Calculated properties

## Hf2ZrTiO8 (P2/m), +0.5% uniaxial strain along [001]
WC results
hole mass (harmonic mean over directions): 1.930 m_e

## Hf3W3C5 (Cm), (001) in-plane biaxial strain of +1%
PET-OMat-S (machine-learned potential) results
volume: 12.4 Å³/atom